Within r2SCAN+rVV10 shifted to the HSE06 gap, triclinic InI₂Br in No. 1 is found to have a refractive index in the long-wavelength limit of 2.21, an electronic contribution to the dielectric constant of 4.89, an optical constant n at 589 nm of 2.36, an optical birefringence (λ → ∞) of 0.060, a birefringence at 589 nm of 0.074 and a direct absorption onset at α = 1 μm⁻¹ of 2.86 eV.
Within r2SCAN meta-GGA, wurtzite-stannite Li₂CdGeS₄ is found to have an elastic stiffness C11 of 82.4 GPa, an elastic stiffness C12 of 31.5 GPa, an elastic stiffness C13 of 27.0 GPa, an elastic stiffness C22 of 58.5 GPa, an elastic stiffness C23 of 25.0 GPa and an elastic stiffness C33 of 77.5 GPa.
Within r2SCAN+U, orthorhombic AcNp₂F₁₁ in No. 72 is found to have a ΔHf of -4.10 eV per atom.
triclinic Li₂(UO₂)₃(P₂O₇)₂ in No. 2 was studied in r2SCAN shifted to the HSE06 gap, where its refractive index at 20° from [001] at a wavelength of 589 nm equals 1.67, its principal refractive index at 589 nm (15° from b) equals 1.74 and its refractive index at 589 nm in a direction 46° from the a axis equals 1.76.
Within r2SCAN meta-GGA, kyanite (Al₂SiO₅) is found to have an elastic stiffness C45 of -4.8 GPa, an elastic stiffness C46 of -6.3 GPa and an elastic stiffness C56 of 24.6 GPa.
monoclinic Rb₂Co₂PdS₄ in No. 12 was studied in r2SCAN meta-GGA, where its electron density-of-states effective mass equals 3.2 mₑ, its 300 K effective density of conduction-band states NC equals 1.4e+20 per cm³, its gap to the next-higher conduction band in the same spin channel equals 0.02 eV, its hole effective mass mh* equals 15 mₑ, its density of states effective mass of holes equals 12 mₑ and its effective density of states in the valence band at 300 K equals 1.1e+21 per cm³.
Within r2SCAN+rVV10, BaAs2Te4 in Fdd2 is found to have an average volume per atom of 33.2 Å³ per atom.
rhombohedral HfVMn₄ in No. 160 was studied in r2SCAN meta-GGA, where its perceptual lightness L* equals 80, its CIE a* equals 0.00, its b* (CIELAB color) equals 2 and its colour coordinate C* (CIELAB) equals 2.
orthorhombic Y₄InS₂ in No. 63 was studied in r2SCAN+rVV10, where its N_4d(EF) of Y in states/(eV·Y atom) equals 0.89, its N_5s(EF) of In in states/(eV·In atom) equals 0.011, its N_5p(EF) of In in states/(eV·In atom) equals 0.20 and its N_3p(EF) of S in states/(eV·S atom) equals 0.055.
tetragonal MgPd₉Sn₂ in No. 123 was studied in r2SCAN meta-GGA, where its average volume per atom equals 15.8 Å³ per atom.
Within r2SCAN meta-GGA, Co2NiInN in P4/mmm is found to have a spontaneous magnetization of 0.45 T and a spin polarization of the density of states at the Fermi level of -58 %.
rhombohedral Na₂NbI₆ in No. 148 was studied in r2SCAN+rVV10, where its average volume per atom equals 36.5 Å³ per atom.
orthorhombic Ti₄Ru₃Pt in No. 47 was studied in r2SCAN meta-GGA, where its abs. cross section per particle volume (small sphere in water, 400–700 nm) equals 7.6 μm²/μm³ and its abs. cross section per particle volume (small sphere in water, 700–1350 nm) equals 4.5 μm²/μm³.
Within r2SCAN meta-GGA, tetragonal LiAgIn₂S₄ in No. 82 is found to have an elastic stiffness C11 of 59.2 GPa, an elastic stiffness C12 of 39.9 GPa, an elastic stiffness C13 of 42.6 GPa, an elastic stiffness C33 of 62.1 GPa, an elastic stiffness C44 of 24.6 GPa and an elastic stiffness C66 of 22.8 GPa.
Within r2SCAN meta-GGA, orthorhombic Ti₂Zn₃In₃ in No. 47 is found to have a free-carrier plasma energy without interband screening of 4.49 eV, a lowest unscreened intraband plasma energy over electric-field directions of 4.32 eV, a lowest plasmon energy of 13.07 eV, a solar absorptance αs (opaque) of 49 %, a T_vis of a 10 nm film of 24 % and a width of the photon-energy range with hyperbolic dispersion of 0.00 eV.
anti-Ruddlesden–Popper Ca₄As₂O in No. 139 was studied in r2SCAN meta-GGA, where its energy offset between the first and second valence bands equals 0.00 eV.
Within r2SCAN meta-GGA, tetragonal ZrV₄Mn₅ in No. 123 is found to have an intensity reflection coefficient at 450 nm of 48 %, an intensity reflection coefficient at 550 nm of 47 %, an intensity reflection coefficient at 633 nm of 49 % and an intensity reflection coefficient at 650 nm of 49 %.
Within r2SCAN+U, tetragonal NaMnScF₆ in No. 102 is found to have an electron density-of-states effective mass of 1.3 mₑ, a 300 K effective density of conduction-band states NC of 3.8e+19 per cm³, a gap to the next-higher conduction band in the same spin channel of 0.01 eV, an energy separation to the opposite-spin conduction band minimum of 0.09 eV, a hole effective mass mh* of 9.5 mₑ and a density of states effective mass of holes of 14 mₑ.
Within r2SCAN meta-GGA, tetragonal LaRhPtIn₂ in No. 129 is found to have a platinum 5d occupation number per atom of 9.0, a centre of gravity of the occupied Pt 5d states with respect to the Fermi energy of -3.24 eV, an indium 5s occupation number per atom of 1.1, a centre of gravity of the occupied In 5s states with respect to the Fermi energy of -6.00 eV, an indium 5p occupation number per atom of 2.0 and a centre of gravity of the occupied In 5p states with respect to the Fermi energy of -2.87 eV.
Within r2SCAN meta-GGA, CrNi2B4 in Immm is found to have a resistivity–mean free path product along the worst axis of 28.3 ×10⁻¹⁶ Ω m².
orthorhombic Na₂PbNpF₈ in No. 47 was studied in r2SCAN+U, where its ΔHf equals -3.31 eV per atom.
cubic Y₄IrAl₁₂ in No. 229 was studied in r2SCAN meta-GGA, where its perceptual lightness L* equals 80, its CIE a* equals 0.00, its b* (CIELAB color) equals -2 and its colour coordinate C* (CIELAB) equals 2.
monoclinic CsUCl₄ in No. 15 was studied in r2SCAN+U, where its mean energy of the filled chlorine 3p states measured from the valence band edge equals -3.59 eV.
Within r2SCAN meta-GGA, tetragonal CaPd₇Te₂ in No. 139 is found to have a ⟨V_Bader⟩(Ca) of 11.6 Å3, a ⟨V_Bader⟩(Pd) of 19.3 Å3 and a ⟨V_Bader⟩(Te) of 20.4 Å3.